## free-standing wurtzite (P6_3mc) ZnO(0001) slab with 7 cation layers, 2×2 cell, with 2 × (OH⁻ added on the positive face and H⁺ added on the negative face), doped with 1 In for Zn and 1 N for O per 36 Å² cell, dopants in the middle layers
r2SCAN+rVV10 results
remark: not checked against measurements
mean effective coordination number (ECoN) of In: 3.9
average In–ligand distance in the first coordination shell: 2.063 Å
average Bader charge on the indium atoms: 1.70 e
average number of cations bonded to N: 4
average N–ligand distance in the first coordination shell: 1.940 Å
average Bader charge on the nitrogen atoms: -1.48 e